Calculated properties

When tetragonal GaZn2Zr (space group #139) (on the lattice of ZrAu2Ga) is calculated with OFR2, the DOS near EF (about ±0.2 eV) is 0.534 states/eV per atom and the mean Fermi velocity ⟨vF⟩ is 5.135 10⁵ m/s.

We ran PET-MAD-S 1.6 (machine-learned potential) on monoclinic Ba4ClF7 (space group #6) and found that its GH is 9.79 GPa, its Young's modulus (Voigt–Reuss–Hill average) is 26.79 GPa, its Poisson's ratio (Hill) is 0.368, its longitudinal wave speed cL in a polycrystal is 3.119 km/s, its shear sound speed (polycrystalline) is 1.423 km/s and its Debye temperature (elastic) is 174.4 K.

When CaNi3ZnAl (space group P2/m) (-1.5% uniaxial strain along [100]) is calculated with AM05, the DOS near EF (about ±0.2 eV) is 0.560 states/eV per atom, the E(ε) − E(0) is 1.483 meV atom⁻¹ and the stress along the uniaxial loading direction (positive for tension) is -2.195 GPa.

When hexagonal CuIn (space group #194) (+1.5% uniaxial strain along [1-100]) is calculated with DFT (LDA), the DOS near EF (about ±0.2 eV) is 0.415 states/eV per atom, the mean Fermi velocity ⟨vF⟩ is 10.61 10⁵ m/s, the E(ε) − E(0) is 0.323 meV atom⁻¹ and the stress along the uniaxial loading direction (positive for tension) is 0.425 GPa.

When tetragonal CoRuSc4 (space group #97) is calculated with HSE03, the DOS near EF (about ±0.2 eV) is 0.752 states/eV per atom.

When trigonal As2B3Sb (space group #156) is calculated with GW (G0W0@r²SCAN), the computed direct gap Eg,dir is 2.365 eV.

When tetragonal La2MgNY (space group #123) is calculated with SevenNet-l3i5 (machine-learned potential), the formation energy from the elements is -0.34 eV per atom.

When rhombohedral ordered Ga0.5Al0.5N (space group #160) (+2% biaxial strain in the (10-10) plane) is calculated with hybrid DFT (HSE06), the computed Eg is 3.54 eV.